- Ca2CdO3 (space group Immm): vdW-DF-cx hole mass (harmonic mean over directions) 1.123 m_e
- TiMo3S4Te4 (space group P3m1), -0.5% uniaxial strain along [11-20]: rVV10 density of states within about 0.4 eV of the Fermi level 0.399 states/eV per atom, energy relative to the unstrained cell 0.127 meV/atom, uniaxial stress, positive in tension -0.440 GPa
- intermetallic Mg2AuZn3 (space group No. 166): PBEsol bulk modulus 89 GPa
- ScInZr2C4 (scandium indium zirconium carbide) (space group No. 65), on the lattice of ScInZr2N4: r2SCAN density of states within about 0.2 eV of the Fermi level 0.508 states/eV per atom
- LaNiGe2Si (space group No. 107): MACE-MPA-0 (machine-learned potential) bulk modulus 97 GPa
- AuGaTe2 (gold gallium telluride) (space group No. 122): PBEsol+SOC bulk modulus 55 GPa
- KTl2InF4 (potassium thallium indium fluoride) (space group No. 6): r2SCAN density 6.258 g/cm³, mean distance to the nearest neighbour 2.378 Å, lattice constant a 5.654 Å, lattice constant b 4.966 Å, lattice constant c 6.062 Å, β of the conventional cell 95.33 °
- intermetallic AlZn (space group No. 141): SG4 formation energy 0.03 eV/atom
- B2ClBr5 (space group Pm): r2SCAN electron effective mass 2.51 m_e
- Sn3Pb2S2Se3 (space group Imm2): PBEsol (remark: doubtful: the cell and its end members may not have kept one structure) energy of mixing from Pb5S2Se3 and Sn5S2Se3 in the Immm structure 2.916 meV/atom
- Sc2SnN (scandium tin nitride) (space group No. 166): SevenNet-0 (machine-learned potential) elastic constant C44 37.85 GPa, Poisson's ratio (Hill average) 0.361, longitudinal speed of sound in a polycrystal 6.012 km/s, transverse speed of sound in a polycrystal 2.807 km/s, elastic Debye temperature 364.2 K
- VCuN (vanadium copper nitride) (space group No. 129), at 12 GPa: LDA density of states within about 0.2 eV of the Fermi level 0.519 states/eV per atom
- CdV2Te4 (cadmium vanadium telluride) (space group No. 12), on the lattice of MgV2Te4: r2SCAN largest spin moment on one atom 2.195 μB
- intermetallic Hf3Mo (space group No. 71): HSE06 bulk modulus 127 GPa
- calcium scandate (space group No. 227): r²SCAN+D3(BJ) formation energy -3.72 eV/atom
- intermetallic BaIn2Ga2 (space group No. 139), +3.6% biaxial strain in the (110) plane: OFR2 density of states within about 0.2 eV of the Fermi level 0.279 states/eV per atom, energy relative to the unstrained cell 18.38 meV/atom, mean in-plane stress, positive in tension 3.028 GPa